First-principles data

[r2SCAN] spinel ZnNi2O4 (remark: doubtful: it includes the strain energy of another functional's geometry): energy relative to the I41/a phase = 0.570 meV/atom